DFT results

| Crystal | Space group | System | Functional | Remark | Result |
|---|---|---|---|---|---|
| ordered Hf<sub>0.5</sub>Zr<sub>0.5</sub>O<sub>2</sub> | Pc | interstitial P diffusion, an ordered alloy, path: the lowest for long-range travel along one line, charge -1 | PBEsol | a rival form or path lies close; not checked against measurements | migration volume (positive if pressure raises the barrier) 2.4 Å³; strain derivative of the migration barrier for biaxial strain in the (001) plane (tensile positive) -74 meV/%; dE_m/dε (uniaxial stress ∥ [100], tensile ε > 0) -34 meV/% |
| Ta | Im-3m | vacancy-assisted diffusion of substitutional Mo on Ta sites, path: the lowest for long-range travel | PBEsol | this method missed its lab check | migration volume (positive if pressure raises the barrier) 0.9 Å³; strain derivative of the migration barrier for biaxial strain in the (110) plane (tensile positive), minimum over orientations -28 meV/%; maximum ∂E<sub>m</sub>/∂ε<sub>biax</sub> over orientations, (110) plane, tensile strain positive 6 meV/%; dE_m/dε (uniaxial stress ∥ [100], tensile ε > 0) -3 meV/% |
| monoclinic ZrO<sub>2</sub> | P2<sub>1</sub>/c | vacancy-assisted diffusion of substitutional Si on Zr sites, path: the lowest for long-range travel within one plane, charge -4 | PBEsol | a rival form or path lies close; not checked against measurements | migration volume (positive if pressure raises the barrier) -16.5 Å³; strain derivative of the migration barrier for biaxial strain in the (001) plane (tensile positive) 144 meV/%; dE_m/dε (uniaxial stress ∥ [100], tensile ε > 0) 27 meV/% |
| bixbyite In2O3 | Ia-3 | Sn migration by the vacancy mechanism, path: the lowest for long-range travel, on In's site, paired with a vacancy of In, charge -2 | PBEsol | a rival form or path lies close; not checked against measurements | migration volume (positive if pressure raises the barrier) 1.0 Å³; strain derivative of the migration barrier for biaxial strain in the (001) plane (tensile positive), minimum over orientations -111 meV/%; maximum ∂E<sub>m</sub>/∂ε<sub>biax</sub> over orientations, (001) plane, tensile strain positive 94 meV/%; (∂E<sub>m</sub>/∂ε)_min over orientations, uniaxial stress along [110], tension positive -50 meV/%; maximum strain derivative of the migration barrier over orientations, uniaxial stress along [110] (tensile strain positive) 71 meV/% |
| HfO<sub>2</sub> | Pca2<sub>1</sub> | interstitial As diffusion, path: the lowest for long-range travel along one line, charge -1 | PBEsol | a rival form or path lies close; not checked against measurements | migration volume (positive if pressure raises the barrier) -3.2 Å³; strain derivative of the migration barrier for biaxial strain in the (001) plane (tensile positive) 175 meV/%; dE_m/dε (uniaxial stress ∥ [100], tensile ε > 0) 23 meV/% |
| diamond cubic Si | Fd-3m | Hf migration by the interstitial mechanism, path: the lowest for long-range travel, charge 0 | r²SCAN | a change of spin could lower the barrier; this method missed its lab check | migration volume (positive if pressure raises the barrier) 10.9 Å³; strain derivative of the migration barrier for biaxial strain in the (001) plane (tensile positive), minimum over orientations -92 meV/%; maximum ∂E<sub>m</sub>/∂ε<sub>biax</sub> over orientations, (001) plane, tensile strain positive -65 meV/%; (∂E<sub>m</sub>/∂ε)_min over orientations, uniaxial stress along [110], tension positive -117 meV/%; maximum strain derivative of the migration barrier over orientations, uniaxial stress along [110] (tensile strain positive) 31 meV/% |
| hexagonal La<sub>2</sub>O<sub>3</sub> | P-3m1 | vacancy-assisted diffusion of substitutional Mg on La sites, path: the lowest for long-range travel within one plane, charge -4 | r²SCAN | the pair may not be bound; a rival form or path lies close; not checked against measurements | migration volume (positive if pressure raises the barrier) 4.7 Å³; strain derivative of the migration barrier for biaxial strain in the (001) plane (tensile positive) 110 meV/%; (∂E<sub>m</sub>/∂ε)_min over orientations, uniaxial stress along [100], tension positive -10 meV/%; maximum strain derivative of the migration barrier over orientations, uniaxial stress along [100] (tensile strain positive) 51 meV/% |
| theta-Al<sub>2</sub>O<sub>3</sub> | - | vacancy-assisted diffusion of substitutional F on O sites, path: the lowest for long-range travel along one line, charge +3 | r²SCAN | the pair may not be bound; a rival form or path lies close; not checked against measurements | migration volume (positive if pressure raises the barrier) 1.6 Å³; strain derivative of the migration barrier for biaxial strain in the (001) plane (tensile positive) -18 meV/%; dE_m/dε (uniaxial stress ∥ [100], tensile ε > 0) 106 meV/% |